| formula | symmetry | system | measured | method | remark | specific surface energy [J/m²] |
|---|---|---|---|---|---|---|
| InAl2BSb4 | R3m | (11-20) surface, 8.4 Å film | - | r²SCAN | doubtful: it includes the strain energy of another functional's geometry | 0.39 |
| CdZnS2 (11-20) surface | P3m1 | 3.9 Å thin film | - | GGA-PBEsol | - | 0.33 |
| Ni3Al4 (001) surface | C2/m | 13.6 Å thin film | - | PET-OMAD-S (machine-learned potential) | - | 1.61 |
| LiCuS (11-20) surface | P63/mmc | 9.7 Å thin film | - | SevenNet-0 (machine-learned potential) | - | 0.39 |
| Li2VAlO4 (100) surface | Pmmn | 10.1 Å thin film | - | PBE+U | doubtful: it includes the strain energy of another functional's geometry | 0.64 |
| Pd3Li | Pm-3m | (111) surface, 4.5 Å film | - | DFT-LDA | doubtful: it includes the strain energy of another functional's geometry | 1.63 |
| Ge2BiSbTe5 (010) surface | Cm | 12.3 Å thin film | - | GGA-PBE | - | 0.11 |
| body-centered cubic Mo (001) surface | - | 9.4 Å thin film | Mo (bcc, Im-3m): mean surface energy 2.2 J/m² | PW91 | doubtful: it includes the strain energy of another functional's geometry | 3.16 |
| TeO3 | R-3c | (11-20) surface, 12.6 Å film | - | PBE+D4 | doubtful: it includes the strain energy of another functional's geometry | 1.17 |
| TiTaGe2Si2 (110) surface | F222 | 6.3 Å thin film | - | r²SCAN | doubtful: it includes the strain energy of another functional's geometry | 1.75 |
| PtPdSi2 (010) surface | Pmc21 | 12.0 Å thin film | - | RPBE | doubtful: it includes the strain energy of another functional's geometry | 1.75 |
| WGeSi (100) surface | I4mm | 8.1 Å thin film | - | optB86b-vdW | doubtful: it includes the strain energy of another functional's geometry | 2.55 |